First-principles data

Calculations on orthorhombic KCuZrSe<sub>3</sub> (No. 63) with r²SCAN yield a DOS-weighted average of E − E<sub>VBM</sub> over occupied Se 4p states of -3.20 eV. With r2SCAN+rVV10, we obtain for cubic Cs<sub>2</sub>NaInI<sub>6</sub> (No. 225) a DOS-weighted average of E − E<sub>VBM</sub> over occupied I 5p states of -1.23 eV. Calculations on WSe6ICl6 (P-1) with r2SCAN+U+rVV10 yield a DOS-weighted average of E − E<sub>VBM</sub> over occupied Cl 3p states of -2.79 eV. With r2SCAN+U+rVV10, we obtain for monoclinic Tl<sub>2</sub>MnBr<sub>2</sub>Cl<sub>2</sub> (No. 12) a DOS-weighted average of E − E<sub>VBM</sub> over occupied Br 4p states of -2.04 eV, a 3p-projected electron count per Cl site in the occupied bands of 5.5 and a DOS-weighted average of E − E<sub>VBM</sub> over occupied Cl 3p states of -2.33 eV. Calculations on Ag2InSbS4 (Pmn21) with r2SCAN+rVV10 yield a DOS-weighted average of E − E<sub>VBM</sub> over occupied Sb 5s states of -8.48 eV, a 5p-projected electron count per Sb site in the occupied bands of 2.4, a 3p-projected electron count per S site in the occupied bands of 4.7 and a DOS-weighted average of E − E<sub>VBM</sub> over occupied S 3p states of -2.89 eV. With r2SCAN+rVV10, we obtain for orthorhombic RbGdMgTe<sub>3</sub> (No. 63) a DOS-weighted average of E − E<sub>VBM</sub> over occupied Te 5s states of -10.03 eV, a 5p-projected electron count per Te site in the occupied bands of 4.9 and a DOS-weighted average of E − E<sub>VBM</sub> over occupied Te 5p states of -1.58 eV. Calculations on NaTlReCl6 (P-31c) with r2SCAN+rVV10 yield a DOS-weighted average of E − E<sub>VBM</sub> over occupied Cl 3p states of -2.85 eV. Calculations on CeNiCl6 (P-31m) with r2SCAN+U+rVV10 yield a DOS-weighted average of E − E<sub>VBM</sub> over occupied Cl 3p states of -1.45 eV. Calculations on monoclinic Na<sub>5</sub>AgGe<sub>2</sub>S<sub>7</sub> (No. 15) with r²SCAN yield a DOS-weighted average of E − E<sub>VBM</sub> over occupied S 3p states of -2.21 eV. Calculations on Tl2Pt5S6 (P21/c) with r²SCAN yield a DOS-weighted average of E − E<sub>VBM</sub> over occupied S 3p states of -3.87 eV. With r2SCAN+rVV10, we obtain for rhombohedral NpHICl (No. 160) a DOS-weighted average of E − E<sub>VBM</sub> over occupied I 5p states of -2.57 eV, a 3p-projected electron count per Cl site in the occupied bands of 5.3 and a DOS-weighted average of E − E<sub>VBM</sub> over occupied Cl 3p states of -4.54 eV. Calculations on trigonal CsNaPaCl<sub>6</sub> (No. 163) with r2SCAN+rVV10 yield a DOS-weighted average of E − E<sub>VBM</sub> over occupied Cl 3p states of -4.01 eV. Calculations on CsRbHfCl6 (P-31c) with r2SCAN+rVV10 yield a DOS-weighted average of E − E<sub>VBM</sub> over occupied Cl 3p states of -1.18 eV. Calculations on K2Cu2USe4 (C2/m) with r2SCAN+rVV10 yield a DOS-weighted average of E − E<sub>VBM</sub> over occupied U 5f states of -0.88 eV, a 4p-projected electron count per Se site in the occupied bands of 4.8 and a DOS-weighted average of E − E<sub>VBM</sub> over occupied Se 4p states of -3.33 eV. With r2SCAN+rVV10, we obtain for Rb2Pt3USe6 (Fmmm) a DOS-weighted average of E − E<sub>VBM</sub> over occupied U 5f states of -0.76 eV, a 4p-projected electron count per Se site in the occupied bands of 4.5 and a DOS-weighted average of E − E<sub>VBM</sub> over occupied Se 4p states of -3.29 eV. With r2SCAN+rVV10, we obtain for orthorhombic KHgAlBr<sub>4</sub> (No. 74) a DOS-weighted average of E − E<sub>VBM</sub> over occupied Br 4p states of -2.77 eV. With r2SCAN+rVV10, we obtain for orthorhombic RbLiNpSe<sub>3</sub> (No. 63) a DOS-weighted average of E − E<sub>VBM</sub> over occupied Se 4p states of -1.71 eV. With r2SCAN+rVV10, we obtain for tetragonal Tl<sub>2</sub>OsCl<sub>6</sub> (No. 139) a DOS-weighted average of E − E<sub>VBM</sub> over occupied Cl 3p states of -3.52 eV. Calculations on AgInSn2Se6 (C2/c) with r2SCAN+rVV10 yield a DOS-weighted average of E − E<sub>VBM</sub> over occupied Sn 5s states of -8.25 eV, a 5p-projected electron count per Sn site in the occupied bands of 2.0, a 4p-projected electron count per Se site in the occupied bands of 4.5 and a DOS-weighted average of E − E<sub>VBM</sub> over occupied Se 4p states of -2.61 eV. With r2SCAN+rVV10, we obtain for trigonal BaPb<sub>2</sub>Cl<sub>6</sub> (No. 162) a DOS-weighted average of E − E<sub>VBM</sub> over occupied Cl 3p states of -1.78 eV. Calculations on monoclinic AuSnSbTe<sub>3</sub> (No. 11) with r2SCAN+rVV10 yield a DOS-weighted average of E − E<sub>VBM</sub> over occupied Sb 5s states of -8.96 eV, a 5p-projected electron count per Sb site in the occupied bands of 2.7, a 5s-projected electron count per Te site in the occupied bands of 1.9, a DOS-weighted average of E − E<sub>VBM</sub> over occupied Te 5s states of -11.31 eV, a 5p-projected electron count per Te site in the occupied bands of 4.3 and a DOS-weighted average of E − E<sub>VBM</sub> over occupied Te 5p states of -2.82 eV. With r2SCAN+rVV10, we obtain for trigonal Zn<sub>3</sub>In<sub>2</sub>Se<sub>6</sub> (No. 156) a DOS-weighted average of E − E<sub>VBM</sub> over occupied Se 4p states of -3.39 eV. With r2SCAN+U+rVV10, we obtain for orthorhombic LiTl<sub>2</sub>MnBr<sub>5</sub> (No. 36) a DOS-weighted average of E − E<sub>VBM</sub> over occupied Br 4p states of -2.20 eV. With r²SCAN, we obtain for cubic GaMo<sub>4</sub>Se<sub>4</sub>S<sub>4</sub> (No. 216) a DOS-weighted average of E − E<sub>VBM</sub> over occupied Se 4p states of -3.16 eV, a 3p-projected electron count per S site in the occupied bands of 4.2 and a DOS-weighted average of E − E<sub>VBM</sub> over occupied S 3p states of -3.80 eV. With r²SCAN, we obtain for Ac2CuSbS5 (Cmc21) a DOS-weighted average of E − E<sub>VBM</sub> over occupied Sb 5s states of -8.30 eV, a 5p-projected electron count per Sb site in the occupied bands of 2.3, a 3p-projected electron count per S site in the occupied bands of 4.7 and a DOS-weighted average of E − E<sub>VBM</sub> over occupied S 3p states of -3.06 eV. With r2SCAN+U, we obtain for Cs3Li2UBr9 (P-3m1) a DOS-weighted average of E − E<sub>VBM</sub> over occupied Br 4p states of -1.62 eV. Calculations on rhombohedral K<sub>3</sub>Tl<sub>4</sub>AgCl<sub>8</sub> (No. 166) with r2SCAN+rVV10 yield a DOS-weighted average of E − E<sub>VBM</sub> over occupied Ag 4d states of -1.51 eV, a 3p-projected electron count per Cl site in the occupied bands of 5.6 and a DOS-weighted average of E − E<sub>VBM</sub> over occupied Cl 3p states of -1.99 eV. Calculations on triclinic CsTlGeS<sub>3</sub> (No. 2) with r2SCAN+rVV10 yield a DOS-weighted average of E − E<sub>VBM</sub> over occupied Ge 4s states of -9.83 eV, a 4p-projected electron count per Ge site in the occupied bands of 2.2, a 3p-projected electron count per S site in the occupied bands of 4.7 and a DOS-weighted average of E − E<sub>VBM</sub> over occupied S 3p states of -1.98 eV. Calculations on monoclinic Sr<sub>2</sub>SiTe<sub>2</sub>S<sub>2</sub> (No. 11) with r2SCAN+rVV10 yield a DOS-weighted average of E − E<sub>VBM</sub> over occupied S 3p states of -3.14 eV. With r2SCAN+rVV10, we obtain for Ho4Te3S4 (C2/m) a DOS-weighted average of E − E<sub>VBM</sub> over occupied S 3p states of -2.38 eV. Calculations on AgCuIn2Te2Se2 (C2) with r2SCAN+rVV10 yield a DOS-weighted average of E − E<sub>VBM</sub> over occupied Se 4p states of -3.38 eV. Calculations on triclinic CsKSnTe<sub>2</sub>Se (No. 2) with r2SCAN+rVV10 yield a DOS-weighted average of E − E<sub>VBM</sub> over occupied Se 4p states of -1.34 eV.